Calculated properties

[GGA-PBE] Si4GeC3 [P-43m, cubic], neutral Si antisite on the Ge site (Si_Ge), 32-atom cell, from the pure elements: formation energy = -0.5 eV
[PET-OMat-S (machine-learned potential)] ZrHfAl4C5 [R3m, rhombohedral], neutral missing C atom (v_C) (site 5 of 5), 33-atom cell, from the pure elements: formation energy = 0.6 eV
[GGA-PBEsol] Fe2Li2PAs [Cmm2, orthorhombic], neutral Fe antisite on the Li site (Fe_Li) (next to 1 As, 4 Fe and 4 P), under +1% of biaxial strain in the (110) plane, 24-atom cell, from the pure elements: formation energy = 1.4 eV
[r²SCAN] L10 PtPd [P4/mmm, tetragonal], neutral Pt antisite on the Pd site (Pt_Pd), 32-atom cell, Pt-rich: formation energy = 0.0 eV
[MACE-MPA-0 (machine-learned potential)] InBSbAs [P3m1, trigonal], neutral Sb antisite on the As site (Sb_As), 36-atom cell, from the pure elements: formation energy = 0.7 eV
[GGA-PBEsol] beta′-MoO3 [P2_1/c, monoclinic], neutral missing Mo atom (v_Mo) (site 1 of 2), 32-atom cell, Mo-rich: formation energy = 10.3 eV
[GGA-PBEsol] Ta2ScYO8 [P2, monoclinic], neutral Y self-interstitial (Y_i), 24-atom cell, from the pure elements (remark: doubtful): formation energy = 2.7 eV
[GGA-PBE] Pt3ZrSi4 [Pm, monoclinic], neutral missing Zr atom (v_Zr), 32-atom cell, from the pure elements: formation energy = 1.8 eV
[GGA-PBE] ZnMgO2 [R-3m, rhombohedral], neutral Mg antisite on the Zn site (Mg_Zn), 28-atom cell, from the pure elements (remark: doubtful: it includes the strain energy of another functional's geometry): formation energy = -2.7 eV
[GGA-PBEsol] CsCl-type SiRu, neutral Si antisite on the Ru site (Si_Ru), 32-atom cell, Si-rich: formation energy = 2.6 eV
[r²SCAN] Mg4S2SeTe [P3m1, trigonal], neutral missing Mg atom (v_Mg) (next to 3 S and 1 Se), 32-atom cell, from the pure elements (remark: doubtful: it includes the strain energy of another functional's geometry): formation energy = 5.5 eV
[LDA] In3P2As [P3m1, trigonal], neutral In antisite on the P site (In_P) (site 2 of 2), 24-atom cell, from the pure elements (remark: doubtful: it includes the strain energy of another functional's geometry): formation energy = 1.8 eV
[SevenNet-0 (machine-learned potential)] Cu2NF [P-4m2, tetragonal], neutral missing N atom (v_N), 32-atom cell, from the pure elements: formation energy = -1.9 eV
[r²SCAN] Ge2SSe [Pmn21], neutral S-on-Se antisite, under +2.4% of biaxial strain in the (010) plane (on the ordered crystal's own axes), 32-atom cell, from the pure elements (remark: doubtful: it includes the strain energy of another functional's geometry): formation energy = -0.1 eV
[PET-OMat-S (machine-learned potential)] dhcp Al [P63/mmc], neutral Al vacancy (site 2 of 2), 36-atom cell, from the pure elements: formation energy = 0.5 eV
[GFN1-xTB (tight binding)] diamond-cubic Ge [Fd-3m], neutral Ge vacancy, 32-atom cell, from the pure elements: formation energy = 1.1 eV; vs lab value: Ge (Fd-3m): vacancy formation energy = 2 eV (quenching)
[r²SCAN] GaAl5NP2As3 [Cm, monoclinic], neutral missing As atom (v_As) (site 1 of 3), 36-atom cell, from the pure elements: formation energy = 3.0 eV
[r²SCAN+rVV10] Mo4SSeTe6 [Pm, monoclinic], neutral missing Te atom (v_Te) (site 4 of 6), 24-atom cell, from the pure elements (remark: doubtful: it includes the strain energy of another functional's geometry): formation energy = 2.6 eV
[GGA-PBEsol] Zr3Ge3N8 [R-3m], neutral Zr vacancy (4-fold site), 28-atom cell, from the pure elements: formation energy = 10.6 eV
[PET-OMat-S (machine-learned potential)] Ge3Si3N8 [Imm2, orthorhombic], neutral missing N atom (v_N) (site 2 of 4), 28-atom cell, from the pure elements: formation energy = 3.4 eV
[PBE+D3(BJ)] chalcopyrite CdGeAs2, neutral Ge antisite on the As site (Ge_As), 32-atom cell, from the pure elements (remark: doubtful: it includes the strain energy of another functional's geometry): formation energy = 0.9 eV
[GGA-PBEsol] C49 TiSi2 [Cmcm, orthorhombic], neutral missing Ti atom (v_Ti), 30-atom cell, Si-rich: formation energy = 1.0 eV
[rVV10] 3R-MoSe2 [R3m, rhombohedral], neutral missing Mo atom (v_Mo), 36-atom cell, Se-rich: formation energy = 3.3 eV
[revPBE] InPbLi2 [P4/mmm, tetragonal], neutral B interstitial defect (B_i), 32-atom cell, from the pure elements (remark: doubtful: it includes the strain energy of another functional's geometry): formation energy = 2.9 eV